First-principles data

* ScAlTiO$_{5}$ (Cc, #9): r²SCAN theoretical band gap E$_{g}$ 3.47 eV
* CsFeMoO$_{5}$(100) (Pna2$_{1}$, #33): r²SCAN specific surface energy 0.31 J m-2
* Sc3Ni5Cu7Cd3 (P63mc), temperature: 300: PET-MAD, anharmonic (SCPH), static frequency at 300 K, on a structure that the potential relaxed and DFT didn't static frequency of the lowest-lying zone-centre optic mode at 300 K by SCPH with a machine-learning interatomic potential 17 cm-1
* Pb$_{2}$IrO$_{4}$ (P4$_{2}$/mbc, #135): r²SCAN net magnetization 0.00 μB per atom
* KTa10W40Te10 (I4/m): r²SCAN volumetric mass density 14.20 g/cm^3, energy above the lowest-energy combination of other phases 164 meV atom⁻¹, cohesive energy (E$_{coh}$) 6.92 eV atom⁻¹, D(E$_{F}$) 0.63 per eV per atom
* NbO$_{2}$F (P4$_{2}$/m, #84): r²SCAN volumetric mass density 3.50 g/cm^3, energy above the lowest-energy combination of other phases 145 meV atom⁻¹, cohesive energy (E$_{coh}$) 6.20 eV atom⁻¹ [experiment: NbO2F (Pm-3m): density = 4 g/cm³]
* CrV$_{3}$O$_{6}$ (P1, #1), double counting: fixed, bands: r2scan, kelvin: 600: r2SCAN+DMFT at 600 K with a fixed double counting, paramagnetic E$_{g}$ (DMFT, paramagnetic) 0.0 eV, largest long-time local moment (z component, paramagnetic DMFT) 2.83 Bohr magnetons, largest single-axis instantaneous local moment from dynamical mean-field theory 3.01 Bohr magnetons
* Na$_{4}$MgWO$_{6}$(001) (P-1, #2): r2SCAN+rVV10 (remark: may be polar) specific surface energy 1.22 J m-2